DFT results

crystal	symmetry	functional	result
triclinic SbPO2F6	P-1, triclinic	r2SCAN+rVV10	∂Eg/∂p -9.2 meV/GPa; computed band gap volume deformation potential 0.14 eV; computed volume deformation potential of the minimum direct band gap -0.23 eV; bulk modulus 15.4 GPa
Pt12ZnGa3	P4/mmm	DFT-r2SCAN	plasma energy 4.44 eV; square root of the mean-square Fermi velocity 3.90 ×10⁵ m/s; product of resistivity and mean free path 10.4 ×10⁻¹⁶ Ω m²; minimum plasma frequency 4.00 eV; maximum plasma frequency 4.64 eV; resistivity–mean free path product along the best axis 9.57 ×10⁻¹⁶ Ω m²
monoclinic AgZrO(PO4)	C2/c, monoclinic	DFT-HSE06	computed Eg (direct) 4.70 eV; computed band gap including spin-orbit coupling 4.64 eV
trigonal RaSr2Sb2	P-3m1, trigonal	r2SCAN+rVV10	average QTAIM atomic volume of Ra 36.8 Å^3; average QTAIM atomic volume of Sr 24.2 Å^3; average QTAIM atomic volume of Sb 66.9 Å^3
hexagonal Sr3Ru(CN)3	P6_3/m, hexagonal	DFT-r2SCAN	incompressibility 62 GPa
monoclinic Ag5PdTe6	C2/m, monoclinic	r2SCAN+rVV10	palladium electric field gradient (Vzz) -1.00 ×10²¹ V/m²; electric field gradient asymmetry η at the palladium nucleus 0.14; magnitude of CQ(Pd) 15.9 MHz; maximum palladium nuclear quadrupole resonance (NQR) frequency 4.75 MHz
monoclinic Ca3Cu4Ga2	C2/m, monoclinic	DFT-r2SCAN	ε1 at 633 nm -8.0; absorptive part ε2 of the complex permittivity for 633 nm light 11
tetragonal Li2PtCl4	P4/mmm, tetragonal	DFT-r2SCAN	effective mass of holes in the a–b plane 16 mₑ; hole mass parallel to the c-axis 0.34 mₑ
trigonal PdAlPaO6	P312, trigonal	r2SCAN shifted to the HSE06 gap	refractive index for 589 nm light polarised normal to the c axis 2.48; refractive index along the c axis at 589 nm 2.42
tetragonal Ca2ZnIn5	I4/mmm, tetragonal	DFT-r2SCAN	reflectance at 450 nm 82 %; reflectance at 550 nm 84 %; reflectance at 633 nm 84 %; reflectance at 650 nm 84 %
triclinic MoO(SO4)	P-1, triclinic	r2SCAN+U	single-crystal elastic constant C11 120 GPa; single-crystal elastic constant C12 49.3 GPa; single-crystal elastic constant C13 65.6 GPa; single-crystal elastic constant C22 108 GPa; single-crystal elastic constant C23 55.7 GPa; single-crystal elastic constant C33 209 GPa
triclinic RbAg2TiF8	P-1, triclinic	DFT-r2SCAN	formation energy -2.6 eV per atom